First-principles data

According to r2SCAN ΔSCF, an O atom (neighbours Ga at 1.89 Å (which has 5 O), Ga at 2.05 Å (5 O), Ga at 2.07 Å (4 O), Ga at 2.16 Å (5 O); 3.45 Å from the defect) at an O vacancy (charge +2; the missing O was bonded to 3 Ga; nearest metals Ga at 2.4 Å, Ga at 2.5 Å, Ga at 2.6 Å, Ga at 3.5 Å and Ga at 3.5 Å) in a-Ga2O3 (remark: not checked against measurements; a learned potential made the glass; includes a lasting rearrangement of the glass; without the cell's charged background, about 0.2 eV higher per unit of positive charge) has an O 1s XPS binding energy shift vs. the mean over O atoms in the defect-free film of 0.00 eV.

According to DFT (r2SCAN), wurtzite AlN with B on 16.7% of the cation sites ((0001) film at -2% biaxial strain, one quasi-random Al40B8N48 cell) (remark: not checked against measurements) has a lattice parameter a of 2.961 Å and a c-axis lattice constant of 4.921 Å.

At the r2SCAN+rVV10 with spin–orbit coupling level, Mn_Hf point defect in suspended monolayer 1T-HfSe2 (remark: such values missed their lab check) shows an acceptor level (-1/0) above E_v of 0.33 eV, an acceptor level (-1/0) below E_c of 0.45 eV, a position of the 0/-1 defect transition level relative to E_vac of -5.39 eV, a double acceptor level (-2/-1) above E_v of 0.85 eV, a double acceptor level (-2/-1) below E_c of -0.07 eV and a position of the -1/-2 defect transition level relative to E_vac of -4.86 eV.

At the DFT (LDA) level, polar o-HfO2 with 3.12% of the cations replaced by Mg and 1.56% of the O sites left vacant as compensation (+1% biaxially strained (001) film, disorder represented by a single Hf31MgO63 SQS, concerted polarization flip, polar and spacer layers exchanging roles) (remark: the same calculation in r2SCAN+rVV10 missed its lab check; real films switch at far lower fields) shows an ideal coercive field from the steepest point of the switching energy profile, forward of 27.0 MV/cm and an E_c,int from the path's maximum slope, backward direction of 29.7 MV/cm.

According to HSE06 on r2SCAN geometries, a Ga atom (bonded to 5 O at 1.86 to 2.04 Å) in amorphous gallium zinc oxide with an atomic Ga:Zn ratio of 2:1 (pristine, quenched model 1) (remark: such values missed their lab check; a learned potential made the glass) has a ⁷¹Ga NMR quadrupolar coupling parameter C_Q of -11.6 MHz.

According to rev-vdW-DF2//r2SCAN+rVV10, GaMe adsorbed on α-cristobalite SiO2(101) with 4.9 single silanols per nm² (molecularly adsorbed at 0.61 per nm²) (remark: the same calculation in r2SCAN+rVV10 missed its lab check; at best metastable, as a reacted form is lower in r2SCAN+rVV10) has an energy of adsorption, negative when adsorption is favorable of -0.59 eV.

According to LAK on r2SCAN geometries, an O atom (bonded to 2 In and 1 Ga; 2.94 Å from the defect) at an O vacancy (charge +2; the missing O was bonded to 2 In, 1 Ga and 1 Zn; nearest metals Zn at 2.5 Å, In at 2.8 Å, Ga at 2.8 Å, In at 3.3 Å and In at 3.5 Å) in a-In–Ga–Zn–O with cation ratio In:Ga:Zn = 3:2:1 (remark: such values missed their lab check; a learned potential made the glass; includes a lasting rearrangement of the glass) has a ¹⁷O C_Q of 5.60 MHz.

At the RPBE//rev-vdW-DF2 level, the elementary step TaBr3* + * → TaBr2* + Br* on Al3Ta(110) with Al termination shows an intrinsic activation energy of the surface step, from the adsorbed reactant of 0.24 eV.

According to CCSD(T)//ωB97X-D3(BJ), the gas-phase ion-pair formation e⁻ + MoOCl(OEt) → MoCl(OEt)⁺ + O⁻ + e⁻ (remark: not checked against measurements; some of this molecule's thresholds have a large triples correction) has a thermodynamic threshold energy at 0 K of 12.71 eV.

At the B2GP-PLYP-D3(BJ)//ωB97X-D3(BJ) level, the gas-phase dissociative ionization e⁻ + SiCpH → SiCp + H⁺ + 2 e⁻ (remark: not checked against measurements) shows a thermodynamic threshold energy at 0 K of 16.64 eV.

According to r2SCAN ΔSCF on r2SCAN+rVV10 geometries, a surface Hf atom (bonded to 6 O, and to N of the adsorbate; 1.7 Å below the adsorbate-free surface's top heavy atom; one of 2 alike) beside the adsorbed product of the step O-Hf(NEtMe)3* → O-Hf(NEtMe)(NMeCHMe)* + HNEtMe (earlier: Hf(NEtMe)4 binds at O-H and loses NEtMe as HNEtMe) on hydroxylated monoclinic HfO2(-111) surface (2.3 terminal OH/nm², 2.3 bridging OH/nm²) (surface concentration Γ = 0.76 nm⁻²) (remark: its lab check passed, but had no case like this; the product may have lower forms; less sure, as electrons probably drifted into a level that the hole pulls down; less sure for a transition metal in a compound) has a ΔBE(Hf 4f7/2) vs. the substrate peak of -0.16 eV and a final-state contribution to the Hf 4f7/2 core-level shift relative to the substrate peak of -0.10 eV.

Measurements on ZrSi2 (Cmcm) find a work function of 3.95 eV. According to RPBE//rev-vdW-DF2, the (011) facet of ZrSi2 in Cmcm (outer planes as cut: Zr/Si2/Zr/Si at depths of 0.0/0.5/1.0/1.2 Å, axes: 3.7 × 14.8 × 3.7 Å) (remark: not checked against measurements) has an E_vac − E_F of 3.7 eV.